Computed values

Calculations on O atom transfer from adsorbed CH3O to the Si-terminated NbSi2(10-12) surface, leaving CH3* with harmonic transition-state theory on r²SCAN+rVV10//rev-vdW-DF2 (remark: the same calculation in rev-vdW-DF2 missed its lab check on barriers; the surface itself rearranges; a structure isn't fully relaxed) yield a base-10 logarithm of the per-site reverse rate constant in s⁻¹ at 300 °C and unit coverages of -10.4.
With transition-state theory on optB88-vdW//r²SCAN+rVV10 (no better than guessing on published processes), we obtain for the initial uptake of bis(cyclopentadienyl)dihydridomolybdenum with no inhibitor on bare Ru(0001) versus amorphous SiO2 with 4.1 OH per nm² (precursor at 10 Pa) (remark: r2SCAN+rVV10 missed its lab check on sticking probabilities; first steps on ideal surfaces, not a film's selectivity; one patch of a glass that a learned potential made; the slab has a lower form; this approach missed its lab check on selectivity; uptake on Ru(0001) may be too high; uptake on SiO2 may be too high) a log10 of the ratio of the uptake rate on Ru(0001) to that on SiO2 at 350 °C of 3.4.
Calculations on NH2/W(110), clean surface (non-dissociative adsorption, θ = 0.88 nm⁻²) with rev-vdW-DF2 (remark: at best metastable, as a reacted form is lower in r2SCAN+rVV10) yield a shortest N_ads–W_surf bond distance of 2.17 Å.
Calculations on an In atom (bonded to 5 O at 2.09 to 2.31 Å) in amorphous InGaZnO_x (In/Ga/Zn molar ratio 3/1/2) (quenched sample no. 2, free of defects) with HSE06 on r²SCAN geometries (remark: such values missed their lab check, which had only other elements; a learned potential made the glass) yield a ¹¹⁵In quadrupolar coupling constant C_Q of -222 MHz.
Calculations on a hydroxyl's O at an O vacancy holding two H (charge +2) in a-In-Ga-O (cation ratio In:Ga = 3:1) with HSE06 on r²SCAN geometries (remark: such values missed their lab check; a learned potential made the glass; some sites include a lasting rearrangement of the glass) yield a mean magnitude of the ¹⁷O quadrupolar coupling constant C_Q over 4 sites of 5.35 MHz, a 4-site minimum of the magnitude of C_Q = eQV_zz/h for O-17 of 4.53 MHz, a largest absolute ¹⁷O quadrupole coupling constant C_Q among 4 sites of 6.21 MHz and a standard deviation (1σ) of the magnitude of the ¹⁷O quadrupolar coupling constant C_Q over 4 sites of 0.70 MHz.
Calculations on an O atom (bonded to 2 In and 1 Ga; 3.71 Å from the defect) at interstitial H (charge +1; as a hydroxyl; nearest metals Zn at 2.4 Å, In at 2.7 Å, Zn at 2.9 Å, Ga at 3.0 Å and Zn at 3.0 Å) in a-InGaZnO4 obtained at a quenching rate of 3 K ps⁻¹ with HSE06 on r²SCAN geometries (remark: such values missed their lab check; a learned potential made the glass; includes a lasting rearrangement of the glass) yield a nuclear quadrupole coupling constant C_Q of ¹⁷O of 5.31 MHz.
Calculations on the TS for the homogeneous vapor-phase exchange of ligands that converts MoOCl4 and AlI3 into MoOCl3I and AlClI2 (along the singlet reaction coordinate) with ωB97X-D3(BJ) yield an abs(ν_imag) of 60 cm-1 and an overall charge on the first reactant's atoms by Hirshfeld (stockholder) partitioning of 0.10 e.
With r²SCAN + transition-state theory with r²SCAN vibrations, we obtain for osmium–silicon divacancy in OsSi (osmium monosilicide) (space group No. 221) (remark: this method missed its lab check on diffusion in compounds; a lower path may exist; uses lower magnetic states in which it wasn't relaxed) a log₁₀ of the defect's own diffusivity (cm²/s, not multiplied by defect concentration) at 300 °C of -27.0.
With DD-RSH-CAM, we obtain for titanium replacing zirconium in HfZrO4 (HZO) (space group No. 4) (ordered alloy) (remark: less sure for a partly filled d or f shell; the carriers may be the host's own; a charge may not be stable; this method missed its lab check) a charge-state transition level (2+/0) referenced to the VBM of 1.68 eV and a charge-state transition level (2+/0) under the CBM of 5.06 eV.
With r²SCAN ΔSCF, we obtain for a defect pair of silicon on the nitrogen site and a vacancy on the nitrogen sublattice in beta-silicon nitride (charge +2, on the N site with 3 Si at 1.73 to 1.74 Å and the N site with 3 Si at 1.73 Å, atom: N with 4 Si at 1.86 to 1.92 Å, 1.9 Å from the defect) (remark: such values missed their lab check) a N 1s XPS chemical shift vs. the equivalent site in the defect-free crystal of 2.33 eV, a N 1s core-level binding energy shift relative to the average over N sites in the perfect crystal of 2.03 eV, an initial-state N 1s binding-energy shift with respect to the corresponding site in the pristine crystal of 2.91 eV and a final-state contribution to the N 1s core-level shift relative to the same site in the perfect crystal of -0.58 eV.
With r²SCAN with HSE06 band edges, we obtain for tungsten replacing indium in InAl7N8 (space group No. 8) (ordered alloy) a maximum stable charge state of 3 e.
With r2SCAN, we obtain for near-interfacial V_O defect with one H atom added, a-HfO2 on a-InGaZnO4 (distance from interface 1 into the amorphous HfO2: 5.7 Å) (remark: one site in one model; a lower structure may be missing; the passivant doesn't stay bonded at the defect; binding against interstitial H probably comes from the glass's unlike sites, not an attraction; includes a wider rearrangement of the stack; not checked against measurements) an energy to release H to an interstitial site 5.6 Å into amorphous HfO2, Fermi level at mid-gap of amorphous InGaZnO4 of 0.25 eV.